Computed values

crystal, space group, case, method, remark, result
tetragonal SrTa2O6, P4/mmm, "Hf(Ta) defect, 1/8 substitution", HSE06 hybrid DFT, -, computed energy gap between occupied and unoccupied states 0.000 eV
tetragonal Cs2PbF2Cl2, I4/mmm, -, HSE06 hybrid DFT, -, E_form -2.2 eV/atom
monoclinic MgGaAs, C2, -, WC, doubtful: it includes the strain energy of another functional's geometry, E_form -0.3 eV/atom
orthorhombic Sc5ZrRh6, Cmmm, -, DFT (PBEsol), -, lowest Γ-point phonon frequency excluding acoustic modes (imaginary reported as negative) 110.6 cm-1
Na2AgBi3ZrS8, C2/m, -, DFT (PBEsol), -, E_form -0.8 eV/atom
orthorhombic Fe3N2, Pnma, "(001) slab, film thickness 22.0 Å", HISS, -, maximum local spin moment 3.450 μB
rhombohedral La3Ag2Al7, R-3m, -, PET-OMAD-S (machine-learned potential), -, B0 70 GPa
hexagonal LaRuIn, P-62m, "(10-10) slab, film thickness 19.3 Å", HSE06 hybrid DFT, -, electronic density of states near the Fermi level (within about 0.2 eV) 0.477 states/eV per atom